{"compound": "MoOCl4 on Mo(321)", "method": "detailed balance with unit sticking on rev-vdW-DF2", "remark": "this method missed its lab check on binding energies", "common logarithm of the desorption rate coefficient k_des in s⁻¹ at 200 °C": -54.7, "common logarithm of the desorption rate coefficient k_des in s⁻¹ at 300 °C": -42.1, "common logarithm of the desorption rate coefficient k_des in s⁻¹ at 400 °C": -33.3}